Calculated properties

Q: What does harmonic transition-state theory on r2SCAN+rVV10//rev-vdW-DF2 give for the reaction Ni(tmeda)Cl* + AlH(CH3)2Cl* → NiH(tmeda)Cl* + Al(CH3)2Cl* on Al-terminated Ni2Al3(10-11) (tmeda: tetramethylethylenediamine) (remark: the same calculation in rev-vdW-DF2 missed its lab check on barriers; the barrier may be far too high, as the path may not begin at the reactant's lowest pose)?
A: The log10 of the forward rate coefficient in s⁻¹ per surface site at 200 °C, for unit coverages of the reactants is 1.3, the log10 of the forward rate coefficient in s⁻¹ per surface site at 300 °C, for unit coverages of the reactants is 3.0, the log10 of the forward rate coefficient in s⁻¹ per surface site at 400 °C, for unit coverages of the reactants is 4.1 and the common logarithm of the rate constant of the back reaction in s⁻¹ per site, at 300 °C and unit coverages is 3.4.

Q: What does RPBE at r2SCAN's lattice give for P on Si's site next to a vacancy of C in 4H-SiC [P63mc] (4H polytype, charge +2, C3v symmetry)?
A: The ⟨d(P–C)⟩ over 3 C neighbors of the defect P is 1.822 angstrom.

Task: estimate the r2SCAN+rVV10//rev-vdW-DF2 result for the reaction Ni(EtCp)2(g) + SiH4(g) → NiSi(s) + EtCpH(g) + cyclo[C(CHCH3)CHCHCHCH](g) + 2 H2(g) (EtCpH: 1-ethylcyclopentadiene) (remark: this method missed its lab check, putting depositions too far uphill).
Answer: electronic energy of reaction -0.40 eV, ΔG<sub>rxn</sub> (200 °C, each gas at 1 bar) -1.76 eV, ΔG<sub>rxn</sub> (300 °C, each gas at 1 bar) -2.01 eV and ΔG<sub>rxn</sub> (400 °C, each gas at 1 bar) -2.27 eV

Task: estimate the LAK on r2SCAN geometries result for a Zn atom (bonded to 4 O; 2.99 Å from the defect) at an O vacancy holding one H (charge -1; as H on metal; the missing O was bonded to 1 In and 3 Zn; nearest metals In at 1.5 Å, Zn at 1.8 Å, Zn at 1.9 Å, Zn at 2.2 Å and In at 3.3 Å) in amorphous In-Zn oxide (In:Zn = 1:3) (remark: such values missed their lab check; a learned potential made the glass; it may ionize in a larger cell; metals trap two of the electrons, and in HSE06 such forms are almost never as stable as charge +1).
Answer: ⁶⁷Zn quadrupole coupling constant (C_Q) -27.0 MHz

Task: estimate the r2SCAN with a full core hole result for an O atom (neighbours Ga at 1.83 Å (which has 4 O), Ga at 1.86 Å (4 O), Zn at 1.91 Å (4 O)) in Ga-Zn-O in the amorphous phase (Ga:Zn at. ratio 1:1) (undefected host, quenched structure no. 7, broadening width 1 eV, energies corrected to reproduce the experimental peak in ZnO) (remark: such values missed their lab check; a learned potential made the glass).
Answer: leading-edge position of the O K-edge XAS at σ<sub>abs</sub> = 0.25 Mb 532.93 eV, center of gravity of the O K-edge absorption from 528 to 548 eV 538.90 eV, O K-edge XAS peak position (1st of 2 peaks) 535.0 eV and O K-edge NEXAFS peak energy (2nd peak out of 2) 546.4 eV

Q: What does TASK give for near-interfacial V_O defect with one S atom added, a-SiO<sub>2</sub> on a-InGaZnO<sub>4</sub> (distance from interface 2 into the amorphous InGaZnO<sub>4</sub>: 0.7 Å) (remark: one site in one model; a metastable level in HSE06; the same calculation in HSE06 missed its lab check)?
A: The trap energy E<sub>T</sub> − E<sub>V</sub> for the +2/+1 transition, with respect to the a-InGaZnO<sub>4</sub> valence band is 1.38 eV.

Q: What does B3LYP-D4/C-PCM give for NH<sub>3</sub>-promoted Si–N hydrolysis of the silicon nitride model cluster Si(NHSiH<sub>3</sub>)(OH)<sub>2</sub>-NHSiH<sub>3</sub> in water (with 3 extra explicit water molecules and 1 M etchant, via an associative route) (remark: this method missed its lab check; ωB97M-V's Si-N barriers are far below those from measured etch rates)?
A: The Gibbs free energy increase at 25 °C between the two points that define the ωB97M-V barrier is 79.0 kJ/mol.

Q: What does optB86b-vdW give for an antiparallel bilayer of CdI<sub>2</sub>-type ZnCl<sub>2</sub> on GaS in AbbA AcB stacking (stacking written from the bottom layer up, anion sites capitalized, lattice mismatch fully accommodated by strain) (remark: not checked against measurements)?
A: The total energy relative to the AbbA BaC-stacked bilayer is 55.17 meV per unit cell, the vdW gap d<sub>vdW</sub> (atomic plane to atomic plane) is 3.658 angstrom and the ΔV (top vacuum − bottom vacuum) is 38.2 mV.

Q: What does HSE06 ΔSCF on r2SCAN geometries give for a Zn atom (neighbours O at 1.93, 1.97 and 2.03 Å; H at 1.64 Å; nearest metal Zn at 3.12 Å; 1.64 Å from the defect) at an O vacancy holding one H (charge +1; as H on metal; the missing O was bonded to 1 In, 1 Ga and 1 Zn; nearest metals Ga at 1.8 Å, Zn at 1.9 Å, In at 2.3 Å, Ga at 3.2 Å and Ga at 3.5 Å) in amorphous In-Ga-Zn oxide (In:Ga:Zn = 3:2:1) (remark: not checked against measurements; a learned potential made the glass; without the cell's charged background, about 0.2 eV higher per unit of positive charge)?
A: The Zn 2p core-level shift (CLS) from the mean Zn binding energy in the pristine film is 0.49 eV.

Q: What does transition-state theory on r2SCAN+rVV10 give for the reaction Ti-O + H2 → Ti-H + H-O of one molecule with one Ti-O bond in amorphous SrTiO3 (at one 1.79 Å bond picked for a low transition state, with the attacked Ti bonded to 5 O, and the leaving O to 1 Ti and 3 Sr at angles of 108°, 119° and 131° to the bond) (remark: not checked against measurements; a learned potential made the glass; other bonds change too; may be several orders of magnitude too high; the search is unsure in glasses with a metal; reducing the cations instead may be far more favourable; the attacked bond doesn't fully break; no tunnelling or back reaction)?
A: The log10(r/s⁻¹) for the per-bond rate r at 25 °C and an equilibrium gas pressure of 1 bar is -7.5.

Task: estimate the HSE06 on r2SCAN geometries result for an H atom (neighbours Zn at 1.70 Å (which has 3 O), In at 1.90 Å (5 O), In at 2.26 Å (5 O); nearest O at 2.35 and 2.39 Å) at interstitial H (charge -1; as H on metal; nearest metals Zn at 1.7 Å, In at 1.9 Å, In at 2.3 Å, In at 3.1 Å and In at 3.4 Å) in In-Zn-O in the amorphous phase (In:Zn at. ratio 5:1) (remark: such values missed their lab check, which had only other elements; a learned potential made the glass; usually not the lowest form at this charge).
Answer: quadrupolar coupling C_Q(²H) -0.047 MHz and quadrupolar asymmetry parameter η<sub>Q</sub> 0.85

Q: What does r2SCAN give for a Ga atom (bonded to 4 O; 1.99 Å from the defect) at an O vacancy (charge 0; the missing O was bonded to 3 Ga; nearest metals Ga at 1.5 Å, Ga at 1.5 Å, Ga at 2.0 Å, Ga at 3.2 Å and Zn at 3.3 Å) in Ga-Zn-O in the amorphous phase (Ga:Zn at. ratio 5:1) (remark: such values missed their lab check; a learned potential made the glass)?
A: The ⁷¹Ga quadrupolar coupling constant C_Q is 26.0 MHz and the quadrupolar asymmetry parameter η<sub>Q</sub> is 0.71.

Task: estimate the rev-vdW-DF2 result for Sn_4/SiO<sub>2</sub>(101) (α-cristobalite, 2.4 OSiMe3 nm⁻², 2.4 OH nm⁻²) (lowest-energy structure found, unreacted with the surface) (remark: the same calculation in r2SCAN+rVV10 missed its lab check; may include a change of the surface itself; the program warned about an electronic state).
Answer: E<sub>b</sub>/n relative to isolated gas-phase atoms (positive = bound) 2.41 eV

Task: estimate the r2SCAN result for the Zr-Cl pair (Zr on Cu's site and Cl on Cu's site) in Cu [Fm-3m] (108-site supercell, 4.59 Å apart, on lattice sites 4.37 Å apart, sharing 2 host neighbours).
Answer: minimum Cl-Cu distance 2.47 angstrom and displacement of Cl from the ideal lattice site 0.20 angstrom

Task: estimate the r2SCAN result for diffusion of the interstitial H along the Σ7 (321)[-111] symmetric tilt grain boundary in CsCl-type RuAl (remark: not checked against measurements).
Answer: ΔE<sub>m</sub> ([-111]) 0.48 eV, ΔE<sub>m</sub> ([1-45]) 0.64 eV, excess migration barrier over bulk for the easiest direction 0.28 eV and migration barrier in the easiest direction minus the bulk's, plus the segregation energy -0.15 eV

Task: estimate the harmonic transition-state theory on optB88-vdW//rev-vdW-DF2 result for the formation of COOH* and H* from HCOOH* on the Ir(111) slab with Cp preadsorbed at a surface density of 1.9 nm⁻² (slab area 1.61 × 10⁻¹⁴ cm² per cell) (remark: the same calculation in rev-vdW-DF2 missed its lab check on clean surfaces' barriers; the layer has a lower arrangement that the search missed; any barrier to entering the layer is left out).
Answer: log10 of the reactive sticking coefficient at 300 °C, neglecting site blocking by the layer -2.3

Task: estimate the HSE06 result for a substitutional vanadium impurity at the Zr site in monoclinic ZrO<sub>2</sub> (charge 0, spin 1/2, about C1 symmetry, nucleus: V with 6 O at 1.76 to 2.35 Å, part of the defect and with the most spin) (remark: transition-metal guests' couplings missed their lab check; the orbital term is left out, and may be large).
Answer: isotropic ⁵¹V hyperfine coupling constant -126 MHz and A<sub>dip</sub>(⁵¹V) (A<sub>∥</sub> = A<sub>iso</sub> + 2A_dip) -109 MHz

Q: What does ωB97M-V/C-PCM//B3LYP-D4 give for the reaction of the silicon oxynitride model cluster Si(NH<sub>2</sub>)(OH)<sub>2</sub>-OSiH<sub>3</sub> with H<sub>3</sub>PO<sub>4</sub> and H<sub>3</sub>O⁺ in water to break the Si–O bond (3 extra explicit H2O, [preassociated etchant] = 1 M, associative mechanism) (remark: this method missed its lab check)?
A: The product-complex free energy at 25 °C, referenced to the free reactants is 10.0 kJ/mol.

Task: estimate the r2SCAN+rVV10 result for P42/nmc-phase Hf<sub>0.5</sub>Zr<sub>0.5</sub>O<sub>2</sub> whose cation sites are 6.25% Al and whose anion sites are 3.12% Cl (stress-free, Hf<sub>15</sub>Zr<sub>15</sub>Al<sub>2</sub>O<sub>62</sub>Cl<sub>2</sub> SQS supercell, one configuration) (remark: the tetragonal cell is distorted, and is tetragonal only on average).
Answer: O effective coordination number 3.0, average bond length of O 2.101 angstrom, Cl effective coordination number 3.4 and average bond length of Cl 2.524 angstrom

Task: estimate the r2SCAN on HSE06 geometries result for Ca<sub>Al</sub>-Ca<sub>Al</sub> in AlN (charge 0, spin 1, about C1 symmetry, nucleus: N with 2 Al at 1.84 to 1.85 Å and 2 Ca at 2.21 to 2.27 Å, with the most spin).
Answer: ¹⁴N nuclear quadrupole coupling constant 5.42 MHz and Voronoi atomic spin population ρ 0.729 electrons

Task: estimate the rev-vdW-DF2 result for interstitial nitrogen just below the Si/Ti-terminated (0001) surface of Ti<sub>5</sub>Si<sub>3</sub> (least tightly bound of 5 adsorbed N per cell (10.4 per nm²), incorporated at its most favorable site up to 2.15 Å into the slab, with the others kept on the surface) (remark: metastable, as a structure with one of the layer's atoms under the surface lies lower).
Answer: largest N-induced displacement of a host atom (all N atoms in the cell combined) 0.94 angstrom and host-lattice strain energy per cell due to all N atoms 2.06 eV

Q: What does DD-r2SCAN give for H<sub>i</sub>-Cd<sub>Ga</sub> in GaP (lowest-energy structure taken separately for each charge) (remark: the pair may not be bound; not checked against measurements)?
A: The (0/−2) charge transition level above the VBM is 1.96 eV, the dε(0/-2)/dP, referenced to the VBM is -16 meV/GPa and the rate of change with pressure of E<sub>C</sub> − E<sub>T</sub> for the (0/-2) level is -2 meV/GPa.

Task: estimate the r2SCAN molecular dynamics result for the recoil ejection of SO2 from the surface of monolayer of MoS2, then modified (S replaced by 2 O: 5.7 per nm²) (center-of-mass impulse on SO<sub>2</sub> along the outward normal, with its S atom 0.71 Å below the highest atom and 2 S-O bonds to the substrate, cell area 1.40 nm², T = 0 K) (remark: not checked against measurements; may be off, as the trajectory didn't conserve energy well; the threshold for a recoil of one of its atoms alone could be quite different).
Answer: E<sub>th</sub> for ejection of S as SO<sub>3</sub> 1.65 eV

Q: What does HSE06 on r2SCAN geometries give for an In atom (bonded to 5 O; 3.58 Å from the defect) at two interstitial H from a split H2 (charge 0; as one H on metal and a hydroxyl; the metals nearest to either H are Zn at 1.7 Å, Zn at 1.8 Å, In at 2.7 Å, Zn at 2.7 Å and Zn at 2.7 Å) in a-InGaZnO (In:Ga:Zn = 5:1:6) (remark: such values missed their lab check, which had only other elements; a learned potential made the glass)?
A: The indium-115 quadrupolar coupling C_Q is -135 MHz.